Formula, Symmetry, System, Theory, E_surf [J/m²]
rhombohedral As3 Ga5 P2 (112̄0) surface, R3m, 7.9 Å thick layer, DFT-r2SCAN, 0.76